Computed values

We ran derived from G₀W₀@r2SCAN on alpha-germanium(II) telluride (start: r²SCAN) and found that its calculated abs(E_g(G0W0) − 0.8 eV) is 0.04 eV. When trigonal Ge2As2Te5 (P-3m1, trigonal) is calculated with derived from G₀W₀@r2SCAN, the calculated abs(E_g(G0W0) − 0.8 eV) is 0.31 eV.